| compound | space group | method | result | experiment |
|---|---|---|---|---|
| IrKS₂ | P3m1, no. 156 | DSH | calculated direct gap E_g,dir 2.660 eV | - |
| beta-O₂Sb | - | MACE-MPA-0 (machine-learned potential) | formation enthalpy -1.55 eV/atom | Sb2O4 (phase not stated): formation enthalpy -895.81 kJ/mol (298 K) |